tetragonal Ba$_5$Sb$_2$OTe (P4/mmm, tetragonal) (on the lattice of Ba5Sb2OSe) was studied in DD-RSH-CAM, where its calculated smallest direct gap equals 1.190 eV.
Hf2PtS4Se2 (P3m1) was studied in HSE06+D3(BJ), where its calculated smallest direct gap equals 1.970 eV.
InGa2P3 (I-4m2) (at 2 GPa) was studied in HSE, where its calculated smallest direct gap equals 2.184 eV.
ScSbSeTe2 (C2/m) was studied in r²SCAN+D3(BJ), where its calculated smallest direct gap equals 1.077 eV.
Within AM05, tetragonal CdMgSi$_2$Sb$_4$ (I$\bar{4}$, tetragonal) is found to have a calculated smallest direct gap of 0.573 eV.
rhombohedral Al$_2$Ga$_5$SbAs$_6$ (R3m, rhombohedral) was studied in HISS+SOC, where its calculated smallest direct gap equals 0.699 eV and its hole mass (harmonic mean over directions) equals 0.196 m_e.
Within HSE, Ga3P2As (C2/m) is found to have a calculated smallest direct gap of 1.670 eV.
Within PBEsol0, tetragonal Mg$_4$PbSeTe$_4$ (I4/mmm, tetragonal) (at 4 GPa) is found to have a calculated smallest direct gap of 1.948 eV.
Within HISS+SOC, monoclinic Mo$_2$WS$_2$Se$_4$ (Cm, monoclinic) (+1.2% uniaxial strain along [010]) is found to have a calculated smallest direct gap of 1.733 eV.
Within HSE, monoclinic strontium tin lead oxide Sr$_4$SnPbO$_8$ (C2/m, monoclinic) is found to have a calculated smallest direct gap of 3.539 eV.
Within HSE, monoclinic Sn$_3$GeTe$_4$ (Pm, monoclinic) is found to have a calculated smallest direct gap of 0.903 eV.
Within r²SCAN, monoclinic SiGe (C2/m, monoclinic) (at 2 GPa) is found to have a calculated smallest direct gap of 1.058 eV.